Calculated properties

compound & case & theory & remark & result \\
\hline
B-doped GaN (P63mc, 2.78% of Ga sites substituted, 1.2×10²¹ cm⁻³) & periodic neutral impurities, r2SCAN lattice of the undoped host, spin-orbit coupling neglected & LAK on r2SCAN geometries & not checked against measurements & electron–dopant scattering potential (rms matrix element × cell volume) for states 0.61 Å⁻¹ apart and 1.21 eV from the band edge 44 eV Å³ \\
BP (F-43m) with Sn on 1.56% of the B sites (6.7×10²⁰ cm⁻³) & periodic array of neutral dopants, at the undoped r2SCAN lattice, no spin-orbit coupling & HSE06 on r2SCAN geometries & not checked against measurements & electron–dopant scattering potential (rms matrix element × cell volume) for states 0.69 Å⁻¹ apart and 0.04 eV from the band edge 8 eV Å³ \\